When a complex of a N-on-O substitution and a Mg-on-Hf substitution in o-HfO2 (Pca2_1, orthorhombic) (charge +2, spin 1/2, on the O site with 3 Hf at a mean 2.10 Å, about C1 symmetry, nucleus: Mg with 6 O at 1.93 to 2.36 Å and 1 N at 2.29 Å, part of the defect, 2.29 Å from the atom with the most spin) is calculated with DD-PBE0 on HSE06 geometries (remark: the electron may be partly the host's own), the CQ(²⁵Mg) is 12.7 MHz and the spin-up minus spin-down electron count in the atom's Voronoi cell is 0.004 electrons.